Simulation summary

melt-quenched amorphous SiO$_{2}$-MgO-La$_{2}$O$_{3}$-Al$_{2}$O$_{3}$ (molar ratio 55.3:27.1:11.8:5.9) by r2SCAN meta-GGA (remark: a learned potential made the glass) -> formation energy -3.134 eV atom⁻¹
melt-quenched amorphous SiO$_{2}$-Al$_{2}$O$_{3}$ (molar ratio 72.6:27.4) by r2SCAN meta-GGA (remark: a learned potential made the glass) -> formation energy -2.972 eV atom⁻¹
melt-quenched amorphous SiO$_{2}$-La$_{2}$O$_{3}$-Al$_{2}$O$_{3}$ (molar ratio 66.7:24.7:8.7) by r2SCAN meta-GGA (remark: a learned potential made the glass) -> formation energy -3.267 eV atom⁻¹
melt-quenched amorphous La$_{0.44}$Si$_{0.36}$Ta$_{0.13}$Al$_{0.07}$O$_{1.68}$N$_{0.09}$ by r2SCAN meta-GGA (remark: a learned potential made the glass) -> formation energy -3.214 eV atom⁻¹